DFT results

When an In atom (bonded to 6 O at 2.16 to 2.33 Å) in amorphous In-Zn-O with In:Zn = 2:1 (defect-free, melt-quenched sample 8) is calculated with r2SCAN (remark: such values missed their lab check, which had only other elements; a learned potential made the glass), the C_Q(¹¹⁵In) is 191 MHz and the quadrupolar asymmetry parameter ηQ is 0.30.
When an In atom (neighbours O at 2.08, 2.09, 2.11, 2.16 and 2.29 Å; nearest metal Ga at 3.00 Å; 2.31 Å from the defect) at an O vacancy (charge +2; the missing O was bonded to 2 In and 2 Ga; nearest metals Ga at 2.1 Å, In at 2.3 Å, Ga at 2.4 Å, In at 2.7 Å and Ga at 3.3 Å) in amorphous 2:3:1 indium-gallium-zinc oxide is calculated with r2SCAN (remark: such values missed their lab check, which had only other elements; a learned potential made the glass), the C_Q(¹¹⁵In) is -214 MHz and the quadrupolar asymmetry parameter ηQ is 0.60.
When an In atom (bonded to 6 O; 2.75 Å from the defect) at an O vacancy (charge +2; the missing O was bonded to 4 In; nearest metals In at 1.8 Å, In at 2.3 Å, In at 2.5 Å, In at 2.8 Å and Ga at 3.5 Å) in amorphous In-Ga oxide (In:Ga = 2:1) is calculated with LAK on r2SCAN geometries (remark: such values missed their lab check, which had only other elements; a learned potential made the glass; includes a lasting rearrangement of the glass), the C_Q(¹¹⁵In) is 144 MHz.
We ran LAK on r2SCAN geometries on an In atom (bonded to 5 O; to 6 O without the defect; 2.60 Å from the defect) at interstitial H (charge +1; as a hydroxyl; nearest metals Ga at 2.6 Å, In at 2.6 Å, In at 2.8 Å, In at 3.0 Å and In at 3.3 Å) in amorphous 4:1:1 indium-gallium-zinc oxide (remark: such values missed their lab check, which had only other elements; a learned potential made the glass; the structure isn't a minimum in HSE06; includes a lasting rearrangement of the glass) and found that its C_Q(¹¹⁵In) is -125 MHz.
When an In atom (bonded to 4 O; to 5 O without the defect; 2.10 Å from the defect) at an O vacancy with one H 2.3 Å away (charge +1; as H on metal; the missing O was bonded to 1 In, 1 Ga and 1 Zn; the metals nearest to the vacant site are In at 2.1 Å, Zn at 2.4 Å, Ga at 3.3 Å, In at 3.5 Å and Zn at 3.7 Å) in reduced-density amorphous InGaZnO4 (ρ = 5.24 g cm⁻³) is calculated with LAK on r2SCAN geometries (remark: such values missed their lab check, which had only other elements; a learned potential made the glass; includes a lasting rearrangement of the glass), the C_Q(¹¹⁵In) is -252 MHz.
We ran HSE06 on r2SCAN geometries on an In atom (bonded to 5 O; 2.56 Å from the defect) at interstitial H (charge +1; as a hydroxyl; nearest metals In at 2.5 Å, In at 2.6 Å, In at 2.7 Å, Ga at 2.7 Å and Zn at 3.0 Å) in amorphous 5:1:6 indium-gallium-zinc oxide (remark: such values missed their lab check, which had only other elements; a learned potential made the glass) and found that its C_Q(¹¹⁵In) is 178 MHz.
When an In atom (bonded to 5 O at 2.08 to 2.15 Å) in amorphous 10:1:1 indium-gallium-zinc oxide (defect-free, melt-quenched sample 5) is calculated with HSE06 on r2SCAN geometries (remark: such values missed their lab check, which had only other elements; a learned potential made the glass), the C_Q(¹¹⁵In) is 166 MHz.
When an In atom (bonded to 5 O; 2.42 Å from the defect) at an O vacancy (charge +2; the missing O was bonded to 4 In; nearest metals In at 2.1 Å, In at 2.4 Å, In at 2.6 Å, In at 3.1 Å and In at 3.1 Å) in amorphous In-Zn-O with In:Zn = 5:1 is calculated with HSE06 on r2SCAN geometries (remark: such values missed their lab check, which had only other elements; a learned potential made the glass), the C_Q(¹¹⁵In) is -178 MHz.
When an In atom (bonded to 5 O; 3.87 Å from the defect) at interstitial H (charge -1; as H on metal; nearest metals Zn at 1.7 Å, In at 1.9 Å, Zn at 2.5 Å, Ga at 2.9 Å and In at 3.2 Å) in amorphous 5:1:3 indium-gallium-zinc oxide is calculated with r2SCAN (remark: such values missed their lab check, which had only other elements; a learned potential made the glass; usually not the lowest form at this charge), the C_Q(¹¹⁵In) is 247 MHz and the quadrupolar asymmetry parameter ηQ is 0.69.
When an In atom (bonded to 6 O at 2.14 to 2.27 Å) in amorphous In-Ga-Zn oxide (In:Ga:Zn = 3:2:1) (defect-free, quenched sample 7) is calculated with r2SCAN (remark: such values missed their lab check, which had only other elements; a learned potential made the glass), the C_Q(¹¹⁵In) is -60 MHz and the quadrupolar asymmetry parameter ηQ is 0.48.
We ran HSE06 on r2SCAN geometries on an In atom (bonded to 6 O; to 7 O without the defect; 2.39 Å from the defect) at interstitial H (charge +1; as a hydroxyl; nearest metals Zn at 2.3 Å, In at 2.4 Å, Ga at 2.6 Å, In at 2.6 Å and Ga at 2.8 Å) in amorphous 1:2:1 indium-gallium-zinc oxide (remark: such values missed their lab check, which had only other elements; a learned potential made the glass) and found that its C_Q(¹¹⁵In) is -120 MHz.
We ran r2SCAN on an In atom (bonded to 6 O at 2.12 to 2.27 Å) in amorphous In-Zn-O with In:Zn = 1:1 (defect-free, melt-quenched sample 6) (remark: such values missed their lab check, which had only other elements; a learned potential made the glass) and found that its C_Q(¹¹⁵In) is 97 MHz and its quadrupolar asymmetry parameter ηQ is 0.79.
We ran LAK on r2SCAN geometries on an In atom (bonded to 6 O; 3.93 Å from the defect) at an O vacancy (charge 0; the missing O was bonded to 2 In and 1 Zn; nearest metals In at 2.0 Å, Zn at 2.3 Å, In at 2.6 Å, Zn at 2.6 Å and In at 3.0 Å) in amorphous 2:1:3 indium-gallium-zinc oxide (remark: such values missed their lab check, which had only other elements; a learned potential made the glass; it may ionize in a larger cell) and found that its C_Q(¹¹⁵In) is 217 MHz.
When an In atom (bonded to 5 O at 2.05 to 2.19 Å) in amorphous 1:4:1 indium-gallium-zinc oxide (defect-free, melt-quenched sample 8) is calculated with HSE06 on r2SCAN geometries (remark: such values missed their lab check, which had only other elements; a learned potential made the glass), the C_Q(¹¹⁵In) is 209 MHz.
We ran HSE06 on r2SCAN geometries on an In atom (bonded to 5 O; 2.57 Å from the defect) at interstitial H (charge +1; as a hydroxyl; nearest metals In at 2.4 Å, In at 2.6 Å, In at 2.7 Å, In at 2.9 Å and In at 3.0 Å) in In2O3 in the amorphous state (remark: such values missed their lab check, which had only other elements; a learned potential made the glass) and found that its C_Q(¹¹⁵In) is -257 MHz.
When an In atom (bonded to 5 O at 2.09 to 2.21 Å) in amorphous In-Ga-O with In:Ga = 1:2 (defect-free, melt-quenched sample 5) is calculated with r2SCAN (remark: such values missed their lab check, which had only other elements; a learned potential made the glass), the C_Q(¹¹⁵In) is 336 MHz and the quadrupolar asymmetry parameter ηQ is 0.43.
When an In atom (bonded to 4 O; 3.08 Å from the defect) at an O vacancy (charge 0; the missing O was bonded to 2 In and 1 Ga; nearest metals In at 1.6 Å, Ga at 1.7 Å, In at 2.2 Å, In at 3.1 Å and Zn at 3.5 Å) in amorphous In-Ga-Zn oxide (In:Ga:Zn = 3:1:1) is calculated with HSE06 on r2SCAN geometries (remark: such values missed their lab check, which had only other elements; a learned potential made the glass), the C_Q(¹¹⁵In) is 217 MHz.
When an In atom (bonded to 5 O and 1 H; to 6 O without the defect; 2.33 Å from the defect) at an O vacancy holding one H (charge +1; as H on metal; the missing O was bonded to 2 In and 2 Ga; nearest metals Ga at 1.9 Å, In at 2.3 Å, Ga at 2.4 Å, In at 2.5 Å and Ga at 3.4 Å) in amorphous In-Ga oxide (In:Ga = 3:1) is calculated with LAK on r2SCAN geometries (remark: such values missed their lab check, which had only other elements; a learned potential made the glass; the structure isn't a minimum in HSE06; includes a lasting rearrangement of the glass), the C_Q(¹¹⁵In) is -300 MHz.
When an In atom (bonded to 5 O; 2.65 Å from the defect) at interstitial H (charge +1; as a hydroxyl; nearest metals Ga at 2.5 Å, In at 2.6 Å, In at 2.9 Å, Ga at 3.1 Å and Ga at 3.2 Å) in amorphous In-Ga-O with In:Ga = 1:1 is calculated with HSE06 on r2SCAN geometries (remark: such values missed their lab check, which had only other elements; a learned potential made the glass), the C_Q(¹¹⁵In) is 265 MHz.
We ran r2SCAN on an In atom (bonded to 5 O; to 6 O without the defect; 2.37 Å from the defect) at an O vacancy holding one H (charge +1; as H on metal; the missing O was bonded to 1 In and 3 Zn; nearest metals Zn at 1.9 Å, Zn at 1.9 Å, In at 2.4 Å, Zn at 2.8 Å and In at 3.0 Å) in amorphous In-Zn-O with In:Zn = 1:2 (remark: such values missed their lab check, which had only other elements; a learned potential made the glass; includes a lasting rearrangement of the glass) and found that its C_Q(¹¹⁵In) is 139 MHz and its quadrupolar asymmetry parameter ηQ is 0.76.
We ran r2SCAN on an In atom (bonded to 6 O at 2.07 to 2.28 Å) in amorphous In-Ga-Zn oxide (In:Ga:Zn = 1:1:2) (defect-free, quenched sample 7) (remark: such values missed their lab check, which had only other elements; a learned potential made the glass) and found that its C_Q(¹¹⁵In) is 170 MHz and its quadrupolar asymmetry parameter ηQ is 0.68.
When an In atom (bonded to 4 O; 2.78 Å from the defect) at interstitial H (charge -1; as H on metal; nearest metals Zn at 1.6 Å, Ga at 1.8 Å, In at 2.8 Å, In at 3.1 Å and In at 3.3 Å) in amorphous 2:1:2 indium-gallium-zinc oxide is calculated with LAK on r2SCAN geometries (remark: such values missed their lab check, which had only other elements; a learned potential made the glass; usually not the lowest form at this charge), the C_Q(¹¹⁵In) is 184 MHz.